Simulation summary

HSE gives a neutral rhodium-on-tungsten antisite defect (RhW) (site 2 of 2) in WIr2Rh [Amm2] (supercell size: 32 atoms, reference: pure elements) (remark: doubtful: it includes the strain energy of another functional's geometry) a formation energy E_f of 2.02 eV.
HSE predicts that a neutral yttrium vacancy defect (VY) (site 4 of 4) in Y5Ga3 [C2/m] (Y-rich environment, 32 atoms per supercell) (remark: doubtful: it includes the strain energy of another functional's geometry) has a formation energy E_f of 2.94 eV.
SevenNet-0 (machine-learned potential) predicts that a neutral barium vacancy defect (VBa) in BaAgGa6 [P4/mmm] (supercell size: 32 atoms, reference: pure elements) has a formation energy E_f of 2.47 eV.
r2SCAN+rVV10 gives a neutral Mn-on-Co antisite in MnFe4Co [P3m1] (54-atom cell, from the pure elements) a formation energy E_f of -0.26 eV.
GGA-PBEsol gives a neutral Ge-on-As antisite in Fr2GeAs2 [C2/c] (30-atom cell, from the pure elements) a formation energy E_f of 1.12 eV.
HSE gives a neutral lanthanum-on-strontium antisite defect (LaSr) in SrLaAsS [R3m] (supercell size: 28 atoms, reference: pure elements) (remark: doubtful: it includes the strain energy of another functional's geometry) a formation energy E_f of -0.41 eV.
LDA predicts that a neutral copper vacancy defect (VCu) (site 3 of 4) in Cu3P [P63cm] (P-rich environment, 24 atoms per supercell) (remark: doubtful: it includes the strain energy of another functional's geometry) has a formation energy E_f of 0.37 eV.
LDA gives a neutral cobalt-on-antimony antisite defect (CoSb) in CoSb2O6 [P-31m] (supercell size: 27 atoms, reference: pure elements) (remark: not the ground state; doubtful: it includes the strain energy of another functional's geometry) a formation energy E_f of 2.39 eV.
PET-OMAD-S (machine-learned potential) predicts that a neutral Y-on-Sc antisite (site 2 of 3) in YSc5S6 [C2/m] (36-atom cell, from the pure elements) has a formation energy E_f of -0.15 eV.
HSE06+D3(BJ) predicts that a neutral native oxygen interstitial (O_i) in MgSn2O3 [Pmmn] (supercell size: 24 atoms, reference: pure elements) (remark: doubtful: it includes the strain energy of another functional's geometry) has a formation energy E_f of -2.55 eV.
TM gives a neutral zirconium vacancy defect (VZr) in ordered Zr0.5Ti1.5C [P-3m1] (supercell size: 36 atoms, reference: pure elements) (remark: doubtful: it includes the strain energy of another functional's geometry) a formation energy E_f of 5.27 eV.
r²SCAN predicts that a neutral Zn vacancy in BaSr2Zn [P4mm] (32-atom cell, from the pure elements) has a formation energy E_f of 0.63 eV.